Calculated properties

Crystal	Functional	Remark	Result
CuI doped to 10^18 atoms/cm³ with lithium and to 10^19.5 atoms/cm³ with silver (grown at 150 °C, anion share 1)	VASP (PBEsol with hybrid band edges)	-	log10 of the hole concentration in cm⁻³ 18.84; acceptor level above the valence band maximum 0.150 eV; compensating charge density (log10 of the value in cm⁻³) 15.28; log₁₀ solid solubility (cm⁻³) 21.03; chemical-potential supersaturation -0.129 eV
crystal of GaSb grown at anion share 0.5 and a temperature of 600 °C, with zinc doping of 10^18.5 per cm³	our DFT code (r²SCAN)	-	log10 of the hole concentration in cm⁻³ 18.68; log₁₀ solid solubility (cm⁻³) 20.66; chemical-potential supersaturation -0.878 eV
4H polytype of SiC containing 10^20.7 Al dopant atoms/cm³ after 2200 °C growth in a 10^−1 bar hydrogen ambient with anion share 1 followed by annealing at 1200 °C	HSE06 defect energies in mass action	hydrogen from H2 or its compound with the anion, whichever gives it the lower chemical potential	log10 of the hole concentration in cm⁻³ 20.36; compensating charge density (log10 of the value in cm⁻³) 19.27; log₁₀ solid solubility (cm⁻³) 20.30; chemical-potential supersaturation 0.460 eV
crystal of SnS grown at anion share 1 and a temperature of 700 °C, with sodium doping of 10^20.4 per cm³	HSE (33% exact exchange) defect energies in mass action	-	log10 of the hole concentration in cm⁻³ 20.40; compensating charge density (log10 of the value in cm⁻³) 18.14; log₁₀ solid solubility (cm⁻³) 20.22; chemical-potential supersaturation 0.0873 eV
crystal of GaP grown at anion share 0 and a temperature of 900 °C, with magnesium doping of 10^18.3 per cm³	our DFT code (r²SCAN)	-	log10 of the hole concentration in cm⁻³ 18.20; acceptor level above the valence band maximum 0.0392 eV; chemical-potential supersaturation -0.0892 eV
WSe2, doped with 10^20.65 cm⁻³ Nb, grown at 1100 °C with anion share 0.76	VASP (PBEsol with hybrid band edges)	-	log10 of the hole concentration in cm⁻³ 20.65; acceptor level above the valence band maximum 0.139 eV; chemical-potential supersaturation -0.121 eV
P- and S-doped ZnTe (N_P = 10^17.26 cm⁻³, N_S = 10^17.5 cm⁻³, T_growth = 1000 °C, anion share = 0.2)	VASP (PBEsol)	-	log10 of the hole concentration in cm⁻³ 18.46; compensating charge density (log10 of the value in cm⁻³) 14.44; log₁₀ solid solubility (cm⁻³) 20.35; chemical-potential supersaturation -0.825 eV
WS2, doped with 10^20.65 cm⁻³ Nb, grown at 1100 °C with anion share 0.8 and 10^−3 bar of hydrogen, annealed at 775 °C	our DFT code (r²SCAN)	hydrogen from H2 or its compound with the anion, whichever gives it the lower chemical potential	log10 of the hole concentration in cm⁻³ 20.65; log₁₀ solid solubility (cm⁻³) 20.87; chemical-potential supersaturation -0.171 eV